YPdF$_6$ (P-1); r2SCAN meta-GGA; electron m* at 5° relative to the c axis 7.0 mₑ; electron effective mass m$_e$* (5° off the b-axis) 11 mₑ
CaIn$_2$As (Amm2); r2SCAN+rVV10; σ$_{abs}$/V for a small spherical nanoparticle in water at λ = 400–700 nm 16 μm²/μm³; σ$_{abs}$/V for a small spherical nanoparticle in water at λ = 700–1350 nm 6.9 μm²/μm³
AgFeSi2O6 (C2/c); r2SCAN+U shifted to the HSE06 gap; RI (long-wavelength limit) 1.85; electronic contribution to the dielectric constant 3.43; RI at 589 nm 1.90; zero-frequency electronic birefringence Δn(0) 0.034; birefringence at 589 nm 0.041; V-number 24
La2CuFeO6 (P21/c); HSE06 hybrid DFT; size of the largest magnetic moment inside any iron atomic sphere 3.86 Bohr magnetons; size of the largest magnetic moment inside any copper atomic sphere 1.00 Bohr magnetons
SrGaH$_4$I (C2/m); r2SCAN meta-GGA; distance between the nearest gallium and hydrogen atoms 1.55 Å; distance between the nearest strontium and hydrogen atoms 2.44 Å; distance between the nearest strontium and iodine atoms 3.33 Å
Fr$_2$O (R-3m); r2SCAN+rVV10; E above hull 0.0 meV per atom; density 7.40 g/cm³; formation enthalpy with spin-orbit coupling -1.169 eV atom⁻¹
LaMgAgIn (F-43m); r2SCAN meta-GGA; Fermi-level DOS projected onto La 5d orbitals (per eV per La atom) 0.70; Fermi-level DOS projected onto La 4f orbitals (per eV per La atom) 0.10; Fermi-level DOS projected onto Ag 4d orbitals (per eV per Ag atom) 0.039; Fermi-level DOS projected onto In 5s orbitals (per eV per In atom) 0.016; Fermi-level DOS projected onto In 5p orbitals (per eV per In atom) 0.45
ThPuO$_4$ (R-3m); r2SCAN shifted to the HSE06 gap; real part of the refractive index at 589 nm with the electric field perpendicular to c 2.26; n (E ∥ c, λ = 589 nm) 2.14
CaAg$_2$Te$_2$ (P-3m1); r2SCAN+rVV10; slope of E$_g$ versus pressure 38.7 meV/GPa; calculated hydrostatic deformation potential of the gap (dE_g/dlnV) -1.92 eV; calculated change in the smallest direct energy gap per unit volumetric strain -1.92 eV; bulk modulus of elasticity 49.5 GPa
Rb$_3$La$_3$NpO$_8$ (R-3m); r2SCAN meta-GGA; ab-plane effective electron mass 3.0 mₑ; effective electron mass in the c direction 9.8 mₑ
BaWO$_2$F$_4$ (P2/c); r2SCAN meta-GGA; hole effective mass at 3° from the a* axis 16 mₑ; effective hole mass parallel to b 46 mₑ
orthorhombic YMn4Si2 (Cmmm, no. 65); r2SCAN meta-GGA; volume scaling exponent of the magnetic moment 1.09; bulk modulus of elasticity 96.0 GPa